With PBEsol, we obtain for orthorhombic CuPd$_2$PAs (Pmm2) a DOS within ~0.4 eV of E$_F$ of 0.583 states/eV per atom and a mixing energy relative to Cu$_3$PAs and Pd$_3$PAs in the Pmm2 structure of 18.85 meV atom⁻¹.
With PBEsol, we obtain for the (110) facet of cubic calcium hydride fluoride (CaHF) (F$\bar{4}$3m) (slab thickness = 9.7 Å) (remark: doubtful: it includes the strain energy of another functional's geometry) a surface energy of 0.61 J/m2.
Calculations on monoclinic LaYNb$_2$O$_8$ (C2) with SevenNet-0 (machine-learned potential) yield a VRH shear modulus G of 37.48 GPa, a modulus of elasticity (Hill average) of 100.8 GPa, a frequency of the highest optical mode at Γ in the computed cell of 767.1 cm^-1, a Poisson's ratio (Hill) of 0.345, a longitudinal wave velocity of the polycrystalline aggregate of 5.361 km/s and a speed of sound (shear waves, polycrystal) of 2.605 km/s.
With PBEsol, we obtain for orthorhombic Mg$_3$AsP (Cmme) a speed of sound (shear waves, polycrystal) of 3.686 km/s and a Debye temperature Θ$_D$ from the average sound velocity of 431.7 K.
Calculations on a neutral Cl monovacancy (V$_\text{Cl}$) in cubic calcium chloride (CaCl$_2$) (Fm$\bar{3}$m) (calculated in a cell of 24 atoms) with LAK yield a cell spin magnetic moment of 1 μ_B and a maximum site-projected spin moment of 0.035 μ_B.
Calculations on orthorhombic W$_2$TiVO$_8$ (Cmmm) with MACE-MPA-0 (machine-learned potential) (remark: doubtful: it relaxed to a cell whose proportions differ from the given one's by over 8%) yield a VRH shear modulus G of 68.67 GPa, a modulus of elasticity (Hill average) of 182.4 GPa, a Poisson's ratio (Hill) of 0.329, a longitudinal wave velocity of the polycrystalline aggregate of 6.140 km/s, a speed of sound (shear waves, polycrystal) of 3.103 km/s and a Debye temperature Θ$_D$ from the average sound velocity of 458.4 K.
Calculations on a rhombohedral ScZnInO$_4$(11$\bar{2}$0) slab (R3m) (slab thickness = 5.2 Å) with SevenNet-l3i5+D3(BJ) (machine-learned potential) yield a surface energy of 1.31 J/m2.
With HSE06@PBE, we obtain for a 2D slab of monoclinic WMoTe$_4$ (C2/m) (1-layer-thick film) a valence band maximum below the vacuum level of 4.86 eV.
With PBE, we obtain for a Sr dopant on a Rb site (Sr$_\text{Rb}$) in orthorhombic rubidium bromide (RbBr) (Immm) (doped with 25% strontium and biaxially strained by +3% in the (110) plane) a cell length b of 5.112 Å, a cell length c of 7.229 Å and a mean dopant-site bond length (CN = 6) of 3.393 Å.
Calculations on cubic Mo$_4$GaS$_8$ with PBEsol yield a total magnetic moment per atom of 0.04 μ_B/atom.
With PBE, we obtain for the (010) surface of MoGeSi (P21/m) (3.4 Å film) a work function of 4.50 eV.
Calculations on a zinc blende boron phosphide(110) slab (F$\bar{4}$3m) (slab thickness = 8.0 Å) with HSE06 yield a valence band maximum below the vacuum level of 6.23 eV.
Calculations on hexagonal CoCuSn (P6$_3$/mmc) with PBE yield a calculated bandgap energy of 0.00 eV.
Calculations on the (11-20) surface of CoCu (P-6m2) (5.0 Å film) with vdW-DF-cx yield a work function of 4.33 eV.
Calculations on a neutral H monovacancy (V$_\text{H}$) in a sheet of lithium hydroxide (LiOH) (calculated in a cell of 24 atoms) with PBE (remark: doubtful) yield a valence band maximum below the vacuum level of 5.36 eV.
Calculations on tetragonal IrPd$_2$NiGe$_2$ (P$\bar{4}$m2) with SevenNet-0 (machine-learned potential) yield an atomic volume of 14.9 Å^3/atom.